## SnTl$_4$Te$_2$Se in I4cm
HSE06 with spin-orbit coupling results
Rashba parameter at the conduction band minimum (HSE06): 0.08 eV Å
fraction of the CBM spin texture along a single axis (HSE06): 50 %
overall single-axis fraction of the CBM spin texture (HSE06): 50 %
HSE06 VBM valley splitting: 0.000 meV
offset of the smallest direct gap above the band gap from the HSE06 hybrid functional with spin-orbit interaction: 0.00 eV

## Cs$_2$Te$_2$O$_5$ in Amm2
HSE06 with spin-orbit coupling results
Rashba parameter at the conduction band minimum (HSE06): 0.56 eV Å
fraction of the CBM spin texture along a single axis (HSE06): 97 %
overall single-axis fraction of the CBM spin texture (HSE06): 97 %
HSE06 VBM valley splitting: 0.000 meV
offset of the smallest direct gap above the band gap from the HSE06 hybrid functional with spin-orbit interaction: 0.00 eV

## SnCs$_2$GeBr$_6$ in Amm2
HSE06 with spin-orbit coupling results
Rashba parameter at the conduction band minimum (HSE06): 0.28 eV Å
Rashba parameter at the valence band maximum (HSE06): 0.33 eV Å
overall single-axis fraction of the CBM spin texture (HSE06): 58 %
offset of the smallest direct gap above the band gap from the HSE06 hybrid functional with spin-orbit interaction: 0.00 eV
overall single-axis fraction of the VBM spin texture (HSE06): 58 %
HSE06 VBM valley splitting: 0.000 meV

## Rb2Po2O5 in Pba2
HSE06 with spin-orbit coupling results
Rashba parameter at the conduction band minimum (HSE06): 2.21 eV Å
fraction of the CBM spin texture along a single axis (HSE06): 86 %
overall single-axis fraction of the CBM spin texture (HSE06): 60 %
HSE06 VBM valley splitting: 0.000 meV
offset of the smallest direct gap above the band gap from the HSE06 hybrid functional with spin-orbit interaction: 0.01 eV

## chalcopyrite AISe
HSE06 with spin-orbit coupling results
Rashba parameter at the conduction band minimum (HSE06): 0.06 eV Å
Rashba parameter at the valence band maximum (HSE06): 0.29 eV Å
overall single-axis fraction of the CBM spin texture (HSE06): 50 %
offset of the smallest direct gap above the band gap from the HSE06 hybrid functional with spin-orbit interaction: 0.00 eV
overall single-axis fraction of the VBM spin texture (HSE06): 50 %
HSE06 VBM valley splitting: 0.000 meV

## Hg3Ga2Te5Br2 in Amm2
HSE06 with spin-orbit coupling results
Rashba parameter at the conduction band minimum (HSE06): 1.07 eV Å
fraction of the CBM spin texture along a single axis (HSE06): 94 %
overall single-axis fraction of the CBM spin texture (HSE06): 94 %
HSE06 VBM valley splitting: 0.000 meV
offset of the smallest direct gap above the band gap from the HSE06 hybrid functional with spin-orbit interaction: 0.00 eV

## SnBiAgS$_3$ in Pmn2$_1$
HSE06 with spin-orbit coupling results
Rashba parameter at the conduction band minimum (HSE06): 1.36 eV Å
fraction of the CBM spin texture along a single axis (HSE06): 64 %
overall single-axis fraction of the CBM spin texture (HSE06): 64 %
HSE06 VBM valley splitting: 0.000 meV
offset of the smallest direct gap above the band gap from the HSE06 hybrid functional with spin-orbit interaction: 0.03 eV

## BiTlP$_2$S$_6$ in P2$_1$
HSE06 with spin-orbit coupling results
Rashba parameter at the conduction band minimum (HSE06): 1.37 eV Å
fraction of the CBM spin texture along a single axis (HSE06): 100 %
overall single-axis fraction of the CBM spin texture (HSE06): 97 %
HSE06 VBM valley splitting: 0.000 meV
offset of the smallest direct gap above the band gap from the HSE06 hybrid functional with spin-orbit interaction: 0.10 eV

## Zr3Po3Cl14 in P1
HSE06 with spin-orbit coupling results
Rashba parameter at the conduction band minimum (HSE06): 1.69 eV Å
fraction of the CBM spin texture along a single axis (HSE06): 100 %
overall single-axis fraction of the CBM spin texture (HSE06): 99 %
HSE06 VBM valley splitting: 0.000 meV
offset of the smallest direct gap above the band gap from the HSE06 hybrid functional with spin-orbit interaction: 0.00 eV

## TlSbP2Se6 in P21
HSE06 with spin-orbit coupling results
Rashba parameter at the conduction band minimum (HSE06): 1.07 eV Å
fraction of the CBM spin texture along a single axis (HSE06): 90 %
overall single-axis fraction of the CBM spin texture (HSE06): 84 %
HSE06 VBM valley splitting: 0.000 meV
offset of the smallest direct gap above the band gap from the HSE06 hybrid functional with spin-orbit interaction: 0.04 eV

## InTeI in Cmc2$_1$
HSE06 with spin-orbit coupling results
Rashba parameter at the conduction band minimum (HSE06): 0.42 eV Å
fraction of the CBM spin texture along a single axis (HSE06): 67 %
overall single-axis fraction of the CBM spin texture (HSE06): 65 %
HSE06 VBM valley splitting: 0.000 meV
offset of the smallest direct gap above the band gap from the HSE06 hybrid functional with spin-orbit interaction: 0.01 eV